Calculated properties

cubic GdLiRb₂Cl₆ (space group No. 225); r2SCAN+rVV10; magnetisation: 0.30 T
AlPaTiO6 (space group P-31c); r2SCAN; field gradient Vzz (Ti): 1.49 ×10²¹ V/m²; field gradient's asymmetry (Ti): 0.00; quadrupole coupling size (Ti): 8.88 MHz; highest NQR line (Ti): 1.90 MHz; field gradient Vzz (O): -2.40 ×10²¹ V/m²; field gradient's asymmetry (O): 0.64
hexagonal SnCa₃ (space group No. 176); r2SCAN; permittivity at 633 nm (ε1): 8.8; permittivity at 633 nm (ε2): 18
Sr2Pd3AuSn4 (space group P-4m2); r2SCAN; permittivity at 633 nm (ε1): -9.8; permittivity at 633 nm (ε2): 10
monoclinic Al₂ScNa₃Se₆ (space group No. 12); HSE06; computed band gap: 2.48 eV
HfTi2Ir3 (space group P4/mmm); r2SCAN; mean Bader basin volume (Hf): 12.8 Å³; mean Bader basin volume (Ti): 8.7 Å³; mean Bader basin volume (Ir): 21.1 Å³
tetragonal Sn₂SbSe (space group No. 99), 121Sb Mössbauer spectrum; r2SCAN+rVV10; isomer shift against InSb (Sb): -1.19 mm/s; quadrupole coupling (Sb): 3.40 mm/s; field gradient Vzz (Sb): -7.76 ×10²¹ V/m²; field gradient's asymmetry (Sb): 0.00
monoclinic C₆H₅NO₄S (space group No. 14); HSE06; computed band gap: 3.33 eV
ScFe2Ga2C (space group P4/mmm); r2SCAN; log moment slope with log volume: 1.89; hydrostatic bulk modulus: 124 GPa
monoclinic GaMg₂Ge (space group No. 11); r2SCAN; bulk modulus: 58 GPa
monoclinic Ru₅FeNb₄ (space group No. 12); r2SCAN; mean Bader charge (Nb): 1.21 e; mean Bader charge (Fe): -0.20 e; mean Bader charge (Ru): -0.92 e
Ti5Nb3 (space group Pmm2); r2SCAN; bulk modulus: 121 GPa
tetragonal Ni₄BP (space group No. 123); r2SCAN; plasma frequency: 5.63 eV; rms Fermi velocity: 5.06 ×10⁵ m/s; resistivity times mean free path: 8.95 ×10⁻¹⁶ Ω m²; lowest plasma frequency: 5.18 eV; highest plasma frequency: 6.44 eV; resistivity times mean free path along best axis: 6.59 ×10⁻¹⁶ Ω m²
KTl(SH)2 (space group I4/m); r2SCAN; electron mass (in the ab plane): 0.37 m_e; electron mass (along c): 0.26 m_e
rhombohedral C₈H₂Cu₂O₆ (space group No. 148); r2SCAN+rVV10; electrons per atom (filled shells, O 2p): 4.7; band centre from the valence band top (filled shells, O 2p): -4.83 eV
RaSeO3 (space group P21/m); r2SCAN; mean Bader basin volume (Ra): 28.2 Å³; mean Bader basin volume (Se): 15.4 Å³; mean Bader basin volume (O): 16.7 Å³
monoclinic In₂Ag₄La₃ (space group No. 12); r2SCAN; permittivity at 633 nm (ε1): -8.3; permittivity at 633 nm (ε2): 14
orthorhombic CoZnGeO₄ (space group No. 63); r2SCAN+U; mean Bader charge (Zn): 1.31 e; mean Bader charge (Co): 1.45 e; mean Bader charge (Ge): 2.41 e; mean Bader charge (O): -1.29 e
tetragonal RuFeSc₄ (space group No. 123); r2SCAN; resistivity times mean free path along worst axis: 59.5 ×10⁻¹⁶ Ω m²
ScMg2HfPd4 (space group R-3m); r2SCAN; interband ε2 (0.5 eV): 80; interband ε2 (0.75 eV): 29; interband ε2 (1 eV): 9.9; interband ε2 (1.25 eV): 4.7; interband ε2 (1.5 eV): 3.1; interband ε2 (2 eV): 5.5
cubic WTi (space group No. 227); r2SCAN; mean spins with what they induce (Ti): 0.83 μB
trigonal In₃Au₄Sb₃ (space group No. 156); r2SCAN; plasma frequency: 4.49 eV; rms Fermi velocity: 7.44 ×10⁵ m/s; resistivity times mean free path: 19.4 ×10⁻¹⁶ Ω m²; lowest plasma frequency: 4.24 eV; highest plasma frequency: 4.61 eV; resistivity times mean free path along best axis: 18.1 ×10⁻¹⁶ Ω m²
orthorhombic Zn₂Ir₂RuMgY₃ (space group No. 38); r2SCAN; magnetic moment: 0.00 μB per atom
trigonal GaNiAtO₆ (space group No. 163); r2SCAN+U shifted to the HSE06 gap; computed onset above band gap: 0.36 eV; onset of direct absorption at 10 per μm: 2.76 eV; direct absorption at 589 nm: 0.00 per μm; efficiency of an ideal solar cell 0.5 μm thick by direct absorption: 15.2 %